AgInAs2Se6 [P-31c]
functional: r²SCAN+rVV10
electric field gradient (EFG) Vzz at silver nuclei: -2.31 ×10²¹ V/m²
Ag-site field-gradient asymmetry parameter: 0.00
electric field gradient (EFG) Vzz at indium nuclei: -2.68 ×10²¹ V/m²
In-site field-gradient asymmetry parameter: 0.00
absolute value of the nuclear quadrupole coupling constant of indium: 50.0 MHz
highest ν_NQR(In): 8.34 MHz

C26H32N2O8 [P-1]
functional: r²SCAN+rVV10
C45: -1.1 GPa
C46: 2.6 GPa
C56: -2.2 GPa